Computed values

HfTi₂Sb (Cmcm) by hybrid DFT (HSE06) => density of electronic states g(E) within roughly 0.2 eV on either side of the Fermi level 0.576 states/eV per atom
Y₄Ga₂N (I4/mmm) by PET-OMat-S (machine-learned potential) (remark: without LO-TO splitting) => ω_max(Γ) 434 cm⁻¹
AgCu₇ (P4/mmm) by EAM (force field) => bulk modulus 142 GPa
NbFeIrAl (F-43m), (110) surface plane, 6.4-Å-thick slab by optPBE-vdW (remark: doubtful) => net magnetic moment μ 0.17 μ_B/atom
Pd5Au4Ag2 (P-1), (010) surface, 4.8 Å film by HSEsol => vacuum work function 5.23 eV
HfS2, Zr substituting for Hf in a sheet, 1 in 16 by DFT (r2SCAN) => conduction band minimum below the vacuum level 5.07 eV
MgSc₂SnO₆, film, in (10-10) orientation,, around 9 Å in thickness, indices relative to the ordered structure's axes, outermost Sc exchanged for Ga by HISS => ionization energy 7.43 eV
CdHg₃SeS₃ (R3m) by Stillinger-Weber (force field) => bulk modulus 63 GPa
Ca₂IrPd₃Sn₄ (P-4m2), Sn-site Bi (site 1 of 3), 1 of 16 replaced by hybrid DFT (HSE06) => substitution energy E_sub 0.50 eV
Sr₃BeN₂O (P4/mmm), (110) surface plane, 10.6-Å-thick slab by hybrid DFT (HSE06) => calculated bandgap energy 1.74 eV
GaAl₄P₄As (Cm), neutral P vacancy (site 1 of 4), 30-atom cell, μ_i = μ_i(pure element) by DFT (LDA) (remark: doubtful) => E_f 4.25 eV
Sr₂PdAg₃Sb₄ (P-4m2), neutral Ag-on-Sb antisite (site 3 of 3), 40 atoms per supercell by TASK => density of electronic states g(E) within roughly 0.4 eV on either side of the Fermi level 0.320 states/eV per atom